Computed values

a mean-field microkinetic model on rev-vdW-DF2 (worse than guessing on published processes) run on thermal ALD of Ir on Ir(111) from Ir(C2H4)2(acac), then NH3, doses: 10 Pa for 2 s then 100 Pa for 10 s, with 5 s purges, acac: acetylacetonate (remark: this model missed its lab check; the model has no sink for the precursor's carbon, so any that stays limits growth; self-limited growth) finished: net Ir loading per cycle at T = 400 °C = 2.3 atoms/nm²